1. initially bare GaN(10-10), after adsorbing 4.1 HBr per nm², 0.99 nm² cell: rev-vdW-DF2//r2SCAN+rVV10 E$_{vac}$(modified) − E$_{vac}$(unmodified), each relative to the potential deep in the slab 1.02 eV
2. low-density a-InGaZnO$_{4}$ model with ρ = 5.24 g·cm⁻³, Zn atom (with a share of the trapped electrons; neighbours O at 2.01, 2.02 and 2.03 Å; nearest metal Zn at 2.56 Å; 1.86 Å from the defect) at an O vacancy with one H 3.7 Å away (charge -1; as H on metal; the missing O was bonded to 1 In and 2 Zn; the metals nearest to the vacant site are In at 1.7 Å, Zn at 1.8 Å, Zn at 1.9 Å, Zn at 2.5 Å and Zn at 3.2 Å): HSE06 on r2SCAN geometries (remark: such values missed their lab check; a learned potential made the glass; metals trap two of the electrons, and in HSE06 such forms are almost never as stable as charge +1) ⁶⁷Zn quadrupole coupling constant (C_Q) -10.8 MHz, EFG asymmetry parameter η 0.84